DFT results

WTe3Se8 (R-3m), under an applied pressure of 2 GPa / HSE / computed band gap 0.00 eV
Mo3Ru (P2/m), on the lattice of Mo3Ag / r²SCAN / mean distance to the nearest neighbour 2.657 Å / mean distance from the Ru site to its 14 nearest neighbours 2.926 Å
InAl5AsSb5 (P3m1), under an applied pressure of 3 GPa / PET-OMat-S+D3(BJ) (machine-learned potential) / lowest optical phonon at the zone centre (negative if imaginary) 27.57 cm⁻¹
ordered Mg0.5Zn0.5Se0.25Te0.75 (P-4m2), shear strain of +2.25% between the [100] and [001] directions / PET-OMat-S (machine-learned potential) / energy relative to the unstrained cell 1.043 meV/atom / shear stress 0.488 GPa
Sn2Sc2S5 (P-3m1) / rVV10 / elastic constant C33 59.34 GPa / elastic constant C44 12.36 GPa / Poisson's ratio (Hill average) 0.306
NaCaYF6 (P3) / r²SCAN / lowest optical phonon at the zone centre (negative if imaginary) 79.54 cm⁻¹ / mean electronic relative permittivity 2.294 / long-wavelength refractive index (mean over directions) 1.515 / birefringence (extraordinary less ordinary index) 0.024
HfZrTiS6 (P312) / r²SCAN+rVV10 (remark: doubtful: it includes the strain energy of another functional's geometry) / energy of formation -1.76 eV per atom
AgBiOSe (P4/nmm), -3% (110) biaxial strain / HSE / volume 18.2 Å³ per atom
rhombohedral Ba2BiTaO6 / PET-MAD-S 1.6 (machine-learned potential) / volume 15.8 Å³ per atom
Ge2C (I-4m2) / MACE-MPA-0 (machine-learned potential) / lowest optical phonon at the zone centre (negative if imaginary) 88.98 cm⁻¹
SrMoF6 (I4/m), +1% uniaxial strain along [110] / vdW-DF-C09 / net moment 0.25 μB per atom
HfTa2 (P-6m2) / vdW-DF3-opt1 / volume 18.8 Å³ per atom
rock-salt PbTe (Fm-3m) / GGA-PBEsol / lattice constant a 6.442 Å / density 8.318 g/cm³ / mean distance to the nearest neighbour 3.221 Å / mean distance from Pb to its 6 nearest neighbours 3.221 Å [measured: a = 6.462 Å (rocksalt, 300 K), density = 8219 kg/m³ (cubic, 300 K)]
TaW4Mo (P-3m1) / r²SCAN / lattice constant a 4.512 Å / lattice constant c 5.492 Å / density 17.36 g/cm³ / mean distance to the nearest neighbour 2.740 Å
Ti2CSi (Pmc21) / vdW-DF3-opt2 / density of states within about 0.2 eV of the Fermi level 0.271 states/eV per atom
MgV4GaC2 (P-6m2) / r²SCAN / resistivity at 300 K 42.2 μΩ cm